Calculated properties

hybrid DFT (HSE06) predicts that one N atom replacing one O atom in amorphous In-Ga-Zn oxide (In:Ga:Zn atomic ratio 1:1:2) (on the O site with neighbors Zn (1.94 Å), Zn (2.00 Å), In (2.12 Å) and Ga (2.14 Å) in the pristine host) (remark: a learned potential made the glass; not checked against measurements, and a related check on crystals missed; a single hole may be bound too weakly; one site in one model) has an effective two-electron correlation energy (U_eff) of 0.02 eV.

hybrid DFT (HSE06) gives amorphous indium zinc oxide (In:Zn = 5:1 in atomic ratio) with interstitial oxygen (site relaxing to an O–O peroxide dimer in the 0 charge state, with neighbors Zn at 1.95 Å and In at 2.36 Å on one end, Zn at 2.12 Å and In at 2.15 Å on the other) (remark: a learned potential made the glass; not checked against measurements, and a related check on crystals missed; a single hole may be bound too weakly; one site in one model) an effective two-electron correlation energy (U_eff) of -1.42 eV.